Q: What does r2SCAN shifted to the HSE06 gap give for K3Nb3O6(BO3)2 (#189)?
A: The refractive index in the long-wavelength limit is 2.01, the electronic dielectric constant is 4.05, the index of refraction n for 589 nm light is 2.08, the birefringence in the long-wavelength limit is 0.050, the birefringence (λ = 589 nm) is 0.061 and the Vd is 20.

Task: estimate the DFT (r2SCAN) result for Na6Mg(SO4)4 (P21/c).
Answer: effective mass of holes at 5° to the c-axis 7.5 m_0, effective mass of holes in the b direction 27 m_0 and m* of holes at 5° from the normal to (100) 48 m_0